beta-Si3N4 (P63/m), Ge on Si's site next to a vacancy of N, charge -2, spin 1/2, on the N site with 3 Si at a mean 1.74 Å, about Cs symmetry, nucleus: N with 3 Si at 1.71 to 1.78 Å, 3.78 Å from the atom with the most spin, mean of 2 alike
functional: r²SCAN on HSE06 geometries
remark: in a test radical the isotropic part was over 25% off the all-electron value
isotropic ¹⁴N hyperfine coupling a: 15.4 MHz
axial ¹⁴N hyperfine coupling b (A∥ = a + 2b): 1.58 MHz